Computed values

PET-OMat-S (machine-learned potential) gives B2 MgAu (Pm-3m) (-1.5% biaxial strain in the (111) plane) a ΔE vs. the undeformed cell of 4.203 meV/atom and an average in-plane normal stress (+ tensile, − compressive) of -2.538 GPa. DFT-PBE predicts that Ga4PAs2Sb (Pm) (biaxially strained by -3.6% in the (001) plane, cell otherwise fixed) has a ΔE vs. the undeformed cell of 31.88 meV/atom and an average in-plane normal stress (+ tensile, − compressive) of -6.152 GPa. DFT-PBE predicts that Ga3PAs2 (Cm) (+2% uniaxial strain along [010]) has a ΔE vs. the undeformed cell of 3.067 meV/atom and a uniaxial tensile stress (negative in compression) of 2.134 GPa. EAM (force field) gives FePtNi6 (P4/mmm) (+3% biaxial strain parallel to (001)) a ΔE vs. the undeformed cell of 7.385 meV/atom and an average in-plane normal stress (+ tensile, − compressive) of 2.961 GPa. PET-OMat-S (machine-learned potential) gives NaCoZr2F11 (C2/m) (-1% uniaxial strain parallel to [010]) a ΔE vs. the undeformed cell of 0.561 meV/atom and a uniaxial tensile stress (negative in compression) of -1.240 GPa. MACE-MPA-0 (machine-learned potential) predicts that Zr3Ti3In2C2 (P-4m2) (+2.25% biaxial strain parallel to (001)) has a ΔE vs. the undeformed cell of 13.04 meV/atom and an average in-plane normal stress (+ tensile, − compressive) of 5.173 GPa. MACE-MPA-0 (machine-learned potential) gives MnNbSi2 (P21) (+1.6% uniaxial strain parallel to [010]) a ΔE vs. the undeformed cell of 2.671 meV/atom and a uniaxial tensile stress (negative in compression) of 3.686 GPa. PET-MAD-S 1.6 (machine-learned potential) gives MgGeN2 (P3m1) (+1.6% biaxial strain in the (0001) plane, other dimensions held) a ΔE vs. the undeformed cell of 6.472 meV/atom and an average in-plane normal stress (+ tensile, − compressive) of 5.230 GPa.